Simulation summary

We ran r²SCAN on Cr2ZrVO6 in R3 (remark: the magnetic order is undecided) and found that its largest atomic moment is 2.43 μB, its magnetisation is 0.00 T and its lead of parallel spins over the best other order is -49.3 meV per magnetic atom.